r2SCAN predicts that tetragonal ordered Hf₀.₅Zr₁.₅Hg (P4mm, tetragonal) (lattice fixed to that of HfZr₃Pt₂) (remark: without LO-TO splitting) has a top optical phonon of 240 cm⁻¹.
HSE06 predicts that Mg3ZnSi2O8 (Cm) (+2% uniaxial strain along [001]) (remark: without LO-TO splitting) has a top optical phonon of 866 cm⁻¹.